Relaxed structures from a DFT study of Ti on W's site in WSe2 (P63/mmc)

They can include metastable forms and reference structures, such as a clean host or a free molecule. Learned potentials proposed many of the starting structures, and made any amorphous part.

A periodic cell (Se80TiW39, charge -2), relaxed in HSE06:
120
Lattice="6.564 -11.3692 0 3.282 0 12.96 -11.487 -8.5269 0" pbc="T T T"
Se -3.283 -18.947 1.58
Se -4.924 -16.106 1.578
Se -1.644 -16.107 1.581
Se -6.564 -13.265 1.579
Se -3.284 -13.266 1.58
Se -0.003 -13.265 1.583
Se 3.279 -13.264 1.583
Se -8.206 -10.42 1.582
Se -4.925 -10.422 1.582
Se -1.643 -10.423 1.582
Se 1.639 -10.423 1.582
Se 4.922 -10.421 1.579
Se -6.567 -7.579 1.582
Se -3.285 -7.579 1.583
Se -0.002 -7.58 1.582
Se 3.282 -7.58 1.579
Se -4.927 -4.737 1.584
Se -1.644 -4.737 1.583
Se 1.639 -4.737 1.581
Se -0.002 -1.894 1.582
W -4.924 -18 3.238
W -1.643 -18 3.242
W -6.564 -15.159 3.238
W -3.284 -15.159 3.24
W -0.003 -15.16 3.242
W -8.205 -12.316 3.239
W -4.924 -12.317 3.24
W -1.644 -12.317 3.24
W 1.638 -12.317 3.241
W 4.921 -12.315 3.239
W -9.847 -9.472 3.24
W -6.565 -9.473 3.241
W -3.283 -9.474 3.241
W -0.002 -9.475 3.24
W 3.281 -9.475 3.239
W -4.925 -6.632 3.241
W -1.643 -6.632 3.241
W 1.64 -6.632 3.239
W -3.285 -3.79 3.242
W -0.001 -3.789 3.24
Se -3.284 -18.947 4.899
Se -4.924 -16.107 4.899
Se -1.644 -16.106 4.902
Se -6.565 -13.265 4.897
Se -3.284 -13.266 4.9
Se -0.003 -13.265 4.901
Se 3.281 -13.264 4.899
Se -8.206 -10.421 4.898
Se -4.924 -10.422 4.898
Se -1.643 -10.423 4.899
Se 1.64 -10.422 4.898
Se 4.922 -10.421 4.897
Se -6.566 -7.579 4.901
Se -3.284 -7.58 4.9
Se -0.001 -7.58 4.898
Se 3.282 -7.579 4.896
Se -4.926 -4.737 4.901
Se -1.642 -4.737 4.898
Se 1.641 -4.737 4.897
Se -0.001 -1.893 4.897
Se -1.637 -18.005 8.072
Se -3.281 -15.157 8.073
Se 0.011 -15.155 8.072
Se 3.294 -15.155 8.06
Se -4.924 -12.316 8.06
Se -1.636 -12.319 8.068
Se 1.654 -12.311 8.06
Se 4.933 -12.315 8.065
Se -6.562 -9.48 8.059
Se -3.281 -9.477 8.066
Se 0.005 -9.475 8.065
Se 3.29 -9.47 8.064
Se 6.573 -9.472 8.067
Se -4.921 -6.631 8.068
Se -1.638 -6.632 8.065
Se 1.643 -6.632 8.063
Se 4.922 -6.629 8.06
Se 0.006 -3.791 8.061
Se 3.285 -3.791 8.064
Se 1.646 -0.953 8.059
Ti -1.635 -16.106 9.72
W 1.671 -16.105 9.719
W 3.293 -13.261 9.72
W -3.29 -13.245 9.72
W 0.02 -13.242 9.72
W -4.928 -10.428 9.72
W -1.636 -10.421 9.72
W 1.653 -10.418 9.72
W 4.93 -10.419 9.72
W 8.199 -10.443 9.72
W -6.55 -7.601 9.72
W -3.278 -7.58 9.72
W 0.004 -7.579 9.72
W 3.283 -7.573 9.72
W 6.545 -7.578 9.72
W -1.631 -4.733 9.72
W 1.643 -4.739 9.72
W 4.924 -4.738 9.72
W 0.01 -1.901 9.72
W 3.284 -1.898 9.72
Se -1.636 -18.005 11.368
Se -3.28 -15.157 11.367
Se 0.012 -15.155 11.367
Se 3.295 -15.155 11.379
Se -4.924 -12.316 11.381
Se -1.635 -12.319 11.371
Se 1.655 -12.311 11.379
Se 4.933 -12.315 11.375
Se -6.562 -9.48 11.381
Se -3.28 -9.476 11.374
Se 0.006 -9.475 11.375
Se 3.291 -9.47 11.376
Se 6.573 -9.472 11.372
Se -4.921 -6.631 11.371
Se -1.638 -6.632 11.375
Se 1.643 -6.632 11.377
Se 4.922 -6.629 11.38
Se 0.007 -3.791 11.378
Se 3.285 -3.791 11.376
Se 1.646 -0.953 11.381

A periodic cell (Se80TiW39, charge -1, net moment 1 μB), relaxed in HSE06:
120
Lattice="6.564 -11.3692 0 3.282 0 12.96 -11.487 -8.5269 0" pbc="T T T"
Se -3.282 -18.948 1.582
Se -4.924 -16.106 1.581
Se -1.643 -16.105 1.583
Se -6.564 -13.264 1.579
Se -3.283 -13.264 1.581
Se -0.002 -13.264 1.584
Se 3.28 -13.265 1.583
Se -8.205 -10.423 1.58
Se -4.924 -10.424 1.581
Se -1.643 -10.423 1.583
Se 1.639 -10.422 1.583
Se 4.922 -10.422 1.582
Se -6.565 -7.58 1.582
Se -3.284 -7.58 1.583
Se -0.002 -7.58 1.582
Se 3.282 -7.579 1.58
Se -4.925 -4.737 1.584
Se -1.643 -4.738 1.582
Se 1.641 -4.738 1.58
Se 0 -1.895 1.581
W -4.923 -18 3.24
W -1.641 -18 3.24
W -6.564 -15.158 3.238
W -3.283 -15.158 3.241
W -0.002 -15.159 3.241
W -8.205 -12.318 3.238
W -4.924 -12.317 3.24
W -1.643 -12.317 3.242
W 1.64 -12.317 3.241
W 4.923 -12.317 3.239
W -9.846 -9.475 3.239
W -6.564 -9.475 3.239
W -3.284 -9.475 3.24
W -0.002 -9.475 3.241
W 3.281 -9.474 3.239
W -4.924 -6.632 3.241
W -1.642 -6.633 3.24
W 1.64 -6.632 3.238
W -3.283 -3.79 3.241
W 0 -3.791 3.239
Se -3.282 -18.949 4.897
Se -4.923 -16.106 4.898
Se -1.643 -16.106 4.9
Se -6.564 -13.265 4.898
Se -3.284 -13.264 4.901
Se -0.002 -13.264 4.9
Se 3.282 -13.264 4.898
Se -8.205 -10.423 4.897
Se -4.924 -10.424 4.899
Se -1.643 -10.423 4.9
Se 1.64 -10.422 4.898
Se 4.922 -10.422 4.896
Se -6.565 -7.581 4.897
Se -3.283 -7.581 4.898
Se 0 -7.579 4.897
Se 3.282 -7.579 4.897
Se -4.925 -4.737 4.899
Se -1.641 -4.738 4.897
Se 1.641 -4.738 4.896
Se 0 -1.896 4.896
Se -1.638 -18.03 8.052
Se -3.276 -15.177 8.088
Se -0.009 -15.15 8.08
Se 3.283 -15.16 8.063
Se -4.934 -12.307 8.067
Se -1.617 -12.305 8.089
Se 1.675 -12.302 8.054
Se 4.933 -12.322 8.061
Se -6.563 -9.475 8.062
Se -3.276 -9.473 8.063
Se 0.018 -9.461 8.061
Se 3.296 -9.468 8.064
Se 6.566 -9.488 8.06
Se -4.921 -6.632 8.065
Se -1.636 -6.632 8.066
Se 1.651 -6.626 8.062
Se 4.931 -6.629 8.062
Se 0 -3.792 8.06
Se 3.277 -3.788 8.061
Se 1.643 -0.955 8.062
W -1.64 -16.165 9.719
W 1.641 -16.104 9.72
W 3.296 -13.264 9.72
Ti -3.313 -13.241 9.72
W 0.056 -13.231 9.72
W -4.923 -10.399 9.72
W -1.621 -10.393 9.72
W 1.658 -10.415 9.72
W 4.932 -10.432 9.72
W 8.209 -10.432 9.72
W -6.564 -7.584 9.72
W -3.279 -7.582 9.72
W 0.015 -7.572 9.72
W 3.294 -7.572 9.72
W 6.554 -7.603 9.72
W -1.639 -4.735 9.72
W 1.639 -4.733 9.72
W 4.902 -4.742 9.72
W 0.004 -1.901 9.72
W 3.283 -1.898 9.72
Se -1.637 -18.03 11.388
Se -3.276 -15.177 11.351
Se -0.009 -15.15 11.36
Se 3.284 -15.16 11.377
Se -4.934 -12.307 11.372
Se -1.616 -12.305 11.351
Se 1.675 -12.302 11.386
Se 4.934 -12.321 11.379
Se -6.563 -9.475 11.378
Se -3.276 -9.473 11.377
Se 0.018 -9.461 11.379
Se 3.297 -9.468 11.375
Se 6.567 -9.487 11.38
Se -4.921 -6.632 11.375
Se -1.635 -6.631 11.374
Se 1.651 -6.626 11.377
Se 4.931 -6.629 11.378
Se 0 -3.792 11.379
Se 3.278 -3.788 11.379
Se 1.643 -0.955 11.377

A periodic cell (Se80TiW39), relaxed in HSE06:
120
Lattice="6.564 -11.3692 0 3.282 0 12.96 -11.487 -8.5269 0" pbc="T T T"
Se -3.282 -18.947 1.583
Se -4.925 -16.105 1.581
Se -1.643 -16.104 1.584
Se -6.564 -13.264 1.581
Se -3.284 -13.262 1.582
Se -0.002 -13.264 1.585
Se 3.28 -13.264 1.584
Se -8.206 -10.423 1.581
Se -4.923 -10.423 1.581
Se -1.643 -10.422 1.583
Se 1.64 -10.422 1.584
Se 4.922 -10.421 1.583
Se -6.565 -7.579 1.583
Se -3.284 -7.579 1.583
Se -0.001 -7.579 1.582
Se 3.284 -7.579 1.581
Se -4.926 -4.736 1.585
Se -1.644 -4.737 1.583
Se 1.641 -4.736 1.579
Se 0 -1.895 1.582
W -4.923 -18 3.24
W -1.642 -18 3.241
W -6.564 -15.158 3.24
W -3.283 -15.158 3.24
W -0.002 -15.158 3.243
W -8.205 -12.317 3.238
W -4.923 -12.317 3.24
W -1.643 -12.317 3.241
W 1.639 -12.317 3.241
W 4.922 -12.317 3.239
W -9.846 -9.475 3.239
W -6.564 -9.475 3.239
W -3.283 -9.475 3.241
W -0.002 -9.475 3.24
W 3.281 -9.474 3.24
W -4.924 -6.632 3.241
W -1.643 -6.633 3.24
W 1.641 -6.632 3.238
W -3.283 -3.79 3.241
W 0 -3.791 3.238
Se -3.282 -18.949 4.896
Se -4.922 -16.106 4.898
Se -1.645 -16.107 4.899
Se -6.564 -13.263 4.898
Se -3.283 -13.264 4.899
Se -0.002 -13.263 4.9
Se 3.281 -13.265 4.897
Se -8.204 -10.423 4.896
Se -4.924 -10.424 4.898
Se -1.642 -10.423 4.899
Se 1.639 -10.422 4.897
Se 4.922 -10.422 4.896
Se -6.565 -7.581 4.897
Se -3.283 -7.581 4.898
Se -0.001 -7.579 4.896
Se 3.282 -7.579 4.896
Se -4.925 -4.738 4.898
Se -1.641 -4.738 4.896
Se 1.641 -4.738 4.895
Se -0.001 -1.897 4.895
Se -1.636 -18.025 8.057
Se -3.276 -15.186 8.092
Se -0.003 -15.153 8.068
Se 3.283 -15.164 8.065
Se -4.941 -12.304 8.091
Se -1.606 -12.3 8.095
Se 1.676 -12.307 8.061
Se 4.933 -12.325 8.058
Se -6.575 -9.468 8.059
Se -3.273 -9.484 8.069
Se 0.031 -9.454 8.062
Se 3.3 -9.468 8.064
Se 6.565 -9.5 8.058
Se -4.918 -6.634 8.068
Se -1.637 -6.634 8.065
Se 1.654 -6.626 8.064
Se 4.939 -6.626 8.065
Se -0.005 -3.793 8.06
Se 3.263 -3.784 8.059
Se 1.638 -0.957 8.06
W -1.628 -16.15 9.718
W 1.632 -16.102 9.72
Ti -3.28 -13.261 9.719
W 3.301 -13.268 9.72
W 0.052 -13.25 9.72
W -4.945 -10.395 9.72
W -1.599 -10.391 9.721
W 1.663 -10.413 9.72
W 4.93 -10.436 9.719
W 8.207 -10.436 9.718
W -6.562 -7.584 9.719
W -3.276 -7.593 9.721
W 0.015 -7.566 9.721
W 3.305 -7.569 9.719
W 6.561 -7.62 9.718
W -1.639 -4.739 9.72
W 1.634 -4.734 9.72
W 4.888 -4.727 9.719
W 0.001 -1.902 9.719
W 3.277 -1.896 9.719
Se -3.276 -15.188 11.345
Se -4.94 -12.305 11.348
Se -1.607 -12.301 11.345
Se -1.636 -18.025 11.38
Se -0.004 -15.155 11.371
Se 3.283 -15.164 11.375
Se 1.677 -12.307 11.379
Se 4.934 -12.325 11.381
Se -6.575 -9.468 11.38
Se -3.273 -9.484 11.372
Se 0.032 -9.454 11.379
Se 3.302 -9.468 11.375
Se 6.566 -9.5 11.379
Se -4.918 -6.634 11.372
Se -1.636 -6.633 11.375
Se 1.656 -6.626 11.376
Se 4.941 -6.627 11.373
Se -0.004 -3.793 11.38
Se 3.264 -3.784 11.38
Se 1.639 -0.956 11.378

A periodic cell (Se80TiW39), relaxed in HSE06:
120
Lattice="6.564 -11.3692 0 3.282 0 12.96 -11.487 -8.5269 0" pbc="T T T"
Se -3.282 -18.947 1.582
Se -4.925 -16.105 1.581
Se -1.643 -16.104 1.583
Se -6.564 -13.263 1.58
Se -3.284 -13.262 1.581
Se -0.002 -13.263 1.584
Se 3.28 -13.264 1.583
Se -8.206 -10.422 1.58
Se -4.923 -10.422 1.581
Se -1.643 -10.421 1.583
Se 1.64 -10.421 1.583
Se 4.922 -10.42 1.582
Se -6.565 -7.579 1.583
Se -3.284 -7.579 1.583
Se -0.001 -7.578 1.582
Se 3.283 -7.578 1.581
Se -4.926 -4.735 1.584
Se -1.644 -4.737 1.582
Se 1.641 -4.736 1.579
Se 0 -1.894 1.581
W -4.923 -17.999 3.239
W -1.642 -17.999 3.24
W -6.564 -15.157 3.239
W -3.283 -15.157 3.239
W -0.003 -15.157 3.242
W -8.205 -12.316 3.238
W -4.923 -12.316 3.239
W -1.643 -12.316 3.241
W 1.639 -12.317 3.241
W 4.922 -12.316 3.238
W -9.846 -9.474 3.239
W -6.564 -9.475 3.238
W -3.283 -9.474 3.24
W -0.002 -9.474 3.239
W 3.281 -9.473 3.24
W -4.924 -6.632 3.24
W -1.643 -6.632 3.239
W 1.641 -6.631 3.237
W -3.283 -3.79 3.24
W 0 -3.79 3.237
Se -3.282 -18.948 4.896
Se -4.922 -16.106 4.897
Se -1.645 -16.106 4.899
Se -6.564 -13.263 4.897
Se -3.283 -13.264 4.899
Se -0.002 -13.262 4.9
Se 3.281 -13.264 4.897
Se -8.204 -10.423 4.895
Se -4.924 -10.423 4.898
Se -1.642 -10.423 4.899
Se 1.639 -10.421 4.897
Se 4.922 -10.422 4.895
Se -6.565 -7.58 4.896
Se -3.283 -7.581 4.897
Se -0.001 -7.579 4.895
Se 3.282 -7.578 4.896
Se -4.925 -4.737 4.898
Se -1.641 -4.738 4.896
Se 1.641 -4.738 4.894
Se -0.001 -1.896 4.894
Se -1.636 -18.025 8.057
Se -3.276 -15.185 8.092
Se -0.003 -15.152 8.067
Se 3.283 -15.163 8.064
Se -4.941 -12.304 8.091
Se -1.606 -12.299 8.095
Se 1.676 -12.306 8.06
Se 4.933 -12.325 8.057
Se -6.575 -9.467 8.059
Se -3.273 -9.483 8.068
Se 0.031 -9.453 8.061
Se 3.3 -9.467 8.063
Se 6.565 -9.5 8.058
Se -4.918 -6.634 8.067
Se -1.637 -6.633 8.065
Se 1.654 -6.625 8.063
Se 4.939 -6.625 8.065
Se -0.005 -3.793 8.059
Se 3.263 -3.783 8.058
Se 1.638 -0.956 8.059
W -1.628 -16.149 9.718
W 1.632 -16.101 9.719
Ti -3.279 -13.261 9.719
W 3.301 -13.267 9.719
W 0.052 -13.249 9.72
W -4.944 -10.395 9.72
W -1.599 -10.39 9.721
W 1.663 -10.413 9.72
W 4.93 -10.435 9.718
W 8.207 -10.435 9.718
W -6.562 -7.583 9.719
W -3.276 -7.592 9.72
W 0.015 -7.566 9.72
W 3.305 -7.568 9.719
W 6.561 -7.62 9.717
W -1.639 -4.738 9.719
W 1.634 -4.733 9.719
W 4.888 -4.727 9.719
W 0.001 -1.901 9.719
W 3.277 -1.895 9.719
Se -3.276 -15.188 11.344
Se -4.94 -12.305 11.347
Se -1.607 -12.3 11.344
Se -1.636 -18.025 11.379
Se -0.004 -15.154 11.37
Se 3.283 -15.163 11.374
Se 1.677 -12.306 11.379
Se 4.934 -12.324 11.38
Se -6.575 -9.467 11.379
Se -3.274 -9.483 11.372
Se 0.032 -9.453 11.379
Se 3.302 -9.467 11.375
Se 6.566 -9.5 11.378
Se -4.918 -6.633 11.371
Se -1.637 -6.633 11.375
Se 1.656 -6.625 11.375
Se 4.941 -6.626 11.372
Se -0.004 -3.792 11.379
Se 3.264 -3.783 11.38
Se 1.639 -0.955 11.378

A periodic cell (Se80TiW39, charge -2), relaxed in HSE06:
120
Lattice="6.564 -11.3692 0 3.282 0 12.96 -11.487 -8.5269 0" pbc="T T T"
Se -3.282 -18.947 1.581
Se -4.923 -16.105 1.579
Se -1.642 -16.106 1.581
Se -6.564 -13.264 1.577
Se -3.284 -13.265 1.58
Se -0.002 -13.264 1.583
Se 3.28 -13.264 1.582
Se -8.204 -10.423 1.578
Se -4.924 -10.423 1.579
Se -1.643 -10.423 1.582
Se 1.639 -10.422 1.582
Se 4.922 -10.421 1.581
Se -6.565 -7.58 1.581
Se -3.283 -7.581 1.581
Se -0.001 -7.581 1.581
Se 3.282 -7.579 1.578
Se -4.925 -4.737 1.582
Se -1.642 -4.738 1.581
Se 1.642 -4.738 1.578
Se -0.001 -1.895 1.58
W -4.923 -17.999 3.239
W -1.641 -18 3.24
W -6.564 -15.158 3.237
W -3.283 -15.158 3.241
W -0.001 -15.159 3.24
W -8.204 -12.317 3.237
W -4.924 -12.317 3.239
W -1.643 -12.317 3.241
W 1.639 -12.317 3.241
W 4.923 -12.316 3.239
W -9.845 -9.474 3.238
W -6.563 -9.475 3.239
W -3.284 -9.475 3.239
W -0.002 -9.475 3.24
W 3.281 -9.473 3.238
W -4.923 -6.632 3.239
W -1.642 -6.633 3.239
W 1.641 -6.632 3.238
W -3.283 -3.79 3.24
W 0 -3.79 3.238
Se -3.282 -18.949 4.897
Se -4.924 -16.105 4.899
Se -1.642 -16.106 4.9
Se -6.564 -13.264 4.898
Se -3.284 -13.264 4.901
Se -0.002 -13.264 4.9
Se 3.282 -13.264 4.897
Se -8.205 -10.423 4.896
Se -4.923 -10.424 4.899
Se -1.643 -10.423 4.9
Se 1.641 -10.421 4.898
Se 4.923 -10.42 4.896
Se -6.564 -7.58 4.897
Se -3.283 -7.58 4.898
Se 0 -7.579 4.897
Se 3.282 -7.579 4.897
Se -4.923 -4.738 4.899
Se -1.64 -4.737 4.897
Se 1.642 -4.737 4.895
Se 0.001 -1.895 4.896
Se -1.638 -18.007 8.058
Se -3.277 -15.163 8.071
Se 0.003 -15.158 8.067
Se 3.286 -15.159 8.064
Se -4.921 -12.315 8.072
Se -1.629 -12.313 8.072
Se 1.654 -12.313 8.059
Se 4.93 -12.318 8.061
Se -6.564 -9.474 8.059
Se -3.276 -9.477 8.068
Se 0.014 -9.469 8.06
Se 3.293 -9.472 8.064
Se 6.57 -9.48 8.058
Se -4.921 -6.635 8.065
Se -1.635 -6.633 8.064
Se 1.651 -6.628 8.063
Se 4.933 -6.629 8.067
Se 0.003 -3.79 8.062
Se 3.282 -3.787 8.059
Se 1.645 -0.949 8.063
W -1.626 -16.127 9.719
W 1.646 -16.107 9.719
Ti -3.275 -13.264 9.719
W 0.031 -13.263 9.719
W 3.293 -13.26 9.719
W -4.93 -10.403 9.719
W -1.62 -10.4 9.719
W 1.653 -10.419 9.719
W 4.934 -10.428 9.719
W 8.208 -10.425 9.719
W -6.568 -7.585 9.719
W -3.276 -7.579 9.719
W 0.014 -7.576 9.719
W 3.291 -7.577 9.719
W 6.559 -7.601 9.719
W -1.635 -4.736 9.719
W 1.643 -4.731 9.719
W 4.905 -4.736 9.719
W 0.004 -1.897 9.719
W 3.284 -1.895 9.719
Se -1.638 -18.007 11.38
Se -3.276 -15.163 11.367
Se 0.003 -15.158 11.371
Se 3.286 -15.159 11.374
Se -4.92 -12.314 11.367
Se -1.628 -12.313 11.366
Se 1.655 -12.313 11.379
Se 4.931 -12.318 11.377
Se -6.564 -9.474 11.38
Se -3.275 -9.477 11.371
Se 0.015 -9.469 11.378
Se 3.293 -9.473 11.374
Se 6.57 -9.48 11.38
Se -4.92 -6.634 11.373
Se -1.634 -6.632 11.374
Se 1.651 -6.628 11.375
Se 4.934 -6.629 11.372
Se 0.003 -3.789 11.376
Se 3.283 -3.787 11.38
Se 1.645 -0.949 11.375
